Calculated properties

Compound, System, Functional, Remark, Result
"ZrCl4 on unpassivated, bare Ni(100)", "molecular adsorption, coverage 1.04 nm⁻²", rev-vdW-DF2, -, shortest bond length between an Zr atom of the adsorbate and an Ni atom of the surface 2.28 Å
α-quartz SiO2, "Zr_Si-Hf_Si pair, charge -1, spin 1/2, about C1 symmetry, nucleus: Si with 4 O at 1.58 to 1.63 Å, 5.16 Å from the atom with the most spin", DFT-HSE06, "a lower, rearranged state exists", Voronoi atomic spin population ρ 0.004 electrons; PAW-sphere s spin population of the atom 0.001 electrons; local p-channel spin population (PAW-sphere projection) 0.002 electrons; d-orbital spin population in the atom's PAW sphere 0.001 electrons
amorphous In-Ga-Zn-O (In:Ga:Zn = 3:2:1), "In atom (bonded to 5 O; to 6 O without the defect; 2.63 Å from the defect) at an O vacancy (charge +2; the missing O was bonded to 4 In; nearest metals In at 2.3 Å, In at 2.5 Å, In at 2.6 Å, In at 2.9 Å and In at 3.2 Å)", DFT-r2SCAN, "such values missed their lab check, which had only other elements; a learned potential made the glass", ¹¹⁵In C_Q 310 MHz; EFG tensor asymmetry 0.22
a free-standing (001) film of 6 cation layers cut from antipolar orthorhombic (Pbca) Hf0.5Zr0.5O2, "indexed on a 10.0 × 5.2 × 5.1 Å cell, Hf and Zr in alternate planes, bare, doped with 2 N for O and 1 O vacancy per 53 Å² cell, dopants in the outermost cation layer", r2SCAN+rVV10, not checked against measurements; includes a lasting rearrangement of the host, mean bond-vector displacement upon doping in cation plane 1 from the face nearest the dopants 0.70 Å; mean bond-vector displacement upon doping in cation plane 2 from the face nearest the dopants 0.38 Å; mean bond-vector displacement upon doping in cation plane 3 from the face nearest the dopants 0.18 Å; mean bond-vector displacement upon doping in cation plane 4 from the face nearest the dopants 0.04 Å; mean bond-vector displacement upon doping in cation plane 5 from the face nearest the dopants 0.01 Å; mean bond-vector displacement upon doping in cation plane 6 from the face nearest the dopants 0.01 Å